DFT results

## Hf0.5Zr0.5O2:Tb (Pca2₁, 18.8% cation-site substitution, 4.69% of O sites vacant for charge balance), stress-free, one quasi-random Hf13Zr13Tb6O61 cell
r²SCAN+rVV10 results
remark: the polar phase is strongly distorted; a more distorted form of the stress-free polar phase is lower
mean atomic charge of Tb from Bader analysis: 2.20 e
mean atomic charge of Hf from Bader analysis: 2.72 e
mean atomic charge of Zr from Bader analysis: 2.68 e
mean atomic charge of O from Bader analysis: -1.37 e